Calculated properties

| compound | symmetry | method | remark | result | expt. |
|---|---|---|---|---|---|
| HfTiP | P-62m | PET-MAD-S 1.6 (machine-learned potential) | - | modulus of rigidity (Hill average) 74.03 GPa; isotropic Young's modulus in the Voigt–Reuss–Hill (VRH) scheme 188.9 GPa; C11 234.5 GPa; C12 81.48 GPa; C13 107.7 GPa; C33 200.9 GPa | - |
| Ga4P2AsSb | P3m1 | SevenNet-l3i5 (machine-learned potential) | - | modulus of rigidity (Hill average) 29.66 GPa; isotropic Young's modulus in the Voigt–Reuss–Hill (VRH) scheme 76.13 GPa; C11 101.2 GPa; C12 41.39 GPa; C13 33.24 GPa; C33 108.5 GPa | - |
| Pd2AuIn | P4/mmm | PET-OMat-S (machine-learned potential) | - | modulus of rigidity (Hill average) 47.74 GPa; isotropic Young's modulus in the Voigt–Reuss–Hill (VRH) scheme 128.2 GPa; C11 184.2 GPa; C12 104.1 GPa; C13 116.3 GPa; C33 179.4 GPa | - |
| LiSe | P6_3/mmc | MACE-MPA-0 (machine-learned potential) | - | modulus of rigidity (Hill average) 9.20 GPa; isotropic Young's modulus in the Voigt–Reuss–Hill (VRH) scheme 24.76 GPa; C11 43.13 GPa; C12 31.16 GPa; C13 5.01 GPa; C33 71.92 GPa | - |
| Pb2CdSnTe4 | R-3m | SevenNet-l3i5 (machine-learned potential) | - | modulus of rigidity (Hill average) 16.25 GPa; isotropic Young's modulus in the Voigt–Reuss–Hill (VRH) scheme 42.98 GPa; C11 60.44 GPa; C12 30.08 GPa; C13 31.02 GPa; C33 57.43 GPa | - |
| Mn4SiC2As | P-6m2 | PET-OMat-S (machine-learned potential) | not the ground state | modulus of rigidity (Hill average) 26.94 GPa; isotropic Young's modulus in the Voigt–Reuss–Hill (VRH) scheme 76.18 GPa; C11 220.3 GPa; C12 105.3 GPa; C13 112.1 GPa; C33 231.3 GPa | - |
| V3HfCN3 | P4/mmm | PET-OMat-S (machine-learned potential) | - | modulus of rigidity (Hill average) 165.7 GPa; isotropic Young's modulus in the Voigt–Reuss–Hill (VRH) scheme 407.3 GPa; C11 565.5 GPa; C12 120.0 GPa; C13 103.1 GPa; C33 482.1 GPa | - |
| In2Al6As7P | P3m1 | PET-OMat-S (machine-learned potential) | - | modulus of rigidity (Hill average) 36.18 GPa; isotropic Young's modulus in the Voigt–Reuss–Hill (VRH) scheme 91.25 GPa; C11 115.4 GPa; C12 42.49 GPa; C13 31.65 GPa; C33 130.7 GPa | - |
| CdSc2O4 | P-42m | MACE-MPA-0 (machine-learned potential) | - | modulus of rigidity (Hill average) 24.08 GPa; isotropic Young's modulus in the Voigt–Reuss–Hill (VRH) scheme 64.81 GPa; C11 94.11 GPa; C12 73.66 GPa; C13 54.66 GPa; C33 83.75 GPa | - |
| RbMgAs | P4/nmm | PET-OMAD-S (machine-learned potential) | - | modulus of rigidity (Hill average) 16.68 GPa; isotropic Young's modulus in the Voigt–Reuss–Hill (VRH) scheme 40.95 GPa; C11 59.20 GPa; C12 9.80 GPa; C13 14.48 GPa; C33 34.46 GPa | - |
| Heusler MnNi2Sb | Fm-3m | PET-OMat-S (machine-learned potential) | - | modulus of rigidity (Hill average) 24.15 GPa; isotropic Young's modulus in the Voigt–Reuss–Hill (VRH) scheme 68.22 GPa; C11 133.8 GPa; C12 128.2 GPa; C44 67.62 GPa; Poisson's ratio from the Hill-averaged bulk and shear moduli 0.413 | - |
| fcc Pd | - | EAM (force field) | - | modulus of rigidity (Hill average) 49.38 GPa; isotropic Young's modulus in the Voigt–Reuss–Hill (VRH) scheme 136.6 GPa; C11 232.8 GPa; C12 175.7 GPa; C44 71.30 GPa; Poisson's ratio from the Hill-averaged bulk and shear moduli 0.383 | shear modulus 43.6 GPa (fcc, 298 K, annealed), Young's modulus 124 GPa (298 K), C11 227 GPa (fcc, 300 K), C12 176.04 GPa (fcc, single crystal, 300 K, adiabatic), C44 71.73 GPa (fcc, single crystal, 300 K, adiabatic), Poisson's ratio 0.39 (296 K, annealed) |